First-principles data

Crystal	Case	Theory	Remark	log10 of the backward rate constant (s⁻¹) at 250 °C	log10 of the reaction probability at 250 °C
OH-terminated amorphous HfO2 (6.7 OH nm⁻²)	reaction O-H* + Mo(NMe2)4 → O-Mo(NMe2)3* + HNMe2 (Mo(NMe2)4 = tetrakis(dimethylamido)molybdenum), lateral cell area 1.19 nm², under 10 Pa of gas	transition-state theory on r²SCAN+rVV10	this method missed its lab check on sticking probabilities; a spin crossing wasn't calculated; its electronic state is in doubt; one patch of a glass that a learned potential made; the path was followed in a higher electronic state	3.8	0.0